Within DFT-r2SCAN, Sc5Au6Al (space group Immm, #71) is found to have an enthalpy of formation of -0.81 eV atom⁻¹.

Na2LiMnCl6 (space group P1, #1) was studied in r2SCAN+U, where its enthalpy of formation equals -1.72 eV atom⁻¹.

Cs2Hg2MnCl4 (space group I4/mmm, #139) was studied in r2SCAN+rVV10, where its enthalpy of formation equals -1.56 eV atom⁻¹.

Within DFT-r2SCAN, MgZrZn4 (space group P6/mmm, #191) is found to have an enthalpy of formation of -0.29 eV atom⁻¹.

Within r2SCAN+rVV10, Sr3Y4S8 (space group C2/m, #12) is found to have an enthalpy of formation of -2.37 eV atom⁻¹.

Within r2SCAN+rVV10, Na3PrTb2Te6 (space group C2/m, #12) is found to have an enthalpy of formation of -1.57 eV atom⁻¹.

Within DFT-r2SCAN, MnRh5Pt6 (space group Immm, #71) is found to have an enthalpy of formation of -0.15 eV atom⁻¹.

GdYFe2O6 (space group Pmc21) was studied in r2SCAN+U, where its enthalpy of formation equals -2.84 eV atom⁻¹.

Within r2SCAN+rVV10, TaSeAt (space group F-43m, #216) is found to have an enthalpy of formation of -0.62 eV atom⁻¹.

Within DFT-r2SCAN, K2NaPuF8 (space group I4/mmm, #139) is found to have an enthalpy of formation of -3.30 eV atom⁻¹.

Within DFT-r2SCAN, Mg5Rh2AgIn2 (space group P4/mbm) is found to have an enthalpy of formation of -0.30 eV atom⁻¹.

Within DFT-r2SCAN, Co5InGa4 (space group P4/mmm) is found to have an enthalpy of formation of -0.10 eV atom⁻¹.